DFT results

| crystal | system | method | remark | ionization potential [eV] |
|---|---|---|---|---|
| tin disulfide | sheet | PBE+D3(BJ) | - | 6.76 |
| SrPbPI | sheet | DFT (LDA) | doubtful | 6.25 |
| PtSSe | sheet | PBE+D3(BJ) | doubtful | 6.31 |
| molybdenum disulfide | sheet, parallel-stacked bilayer, S on top of S | DFT (LDA) | - | 5.98 |
| vanadium ditelluride | sheet, parallel-stacked bilayer, Te on top of Te | rev-vdW-DF2 | - | 5.25 |
| InGaSe$_2$ | sheet, bilayer, one layer rotated by 180°, Se at the hollow site | PBE+D3(BJ) | doubtful | 5.32 |
| WS2 | sheet, two layers, parallel, S over S | rev-vdW-DF2 | - | 5.76 |
| tungsten ditelluride | sheet, untwisted bilayer, Te facing a hollow of the other layer | DFT-HSE06 | doubtful | 4.96 |
| MoSeTe | sheet, 180°-twisted bilayer, Te-on-Mo stacking | DFT-r2SCAN | doubtful | 5.69 |
| BiSbS$_3$ | sheet, double layer, interlayer rotation 180°, S–S eclipsed across the interface | DFT (LDA) | - | 6.03 |
| Bi2SeTe2 | sheet, two layers, turned 180°, Te over Te | r2SCAN+D3(BJ) | doubtful | 5.97 |
| tungsten diselenide | sheet | rev-vdW-DF2 | - | 5.32 |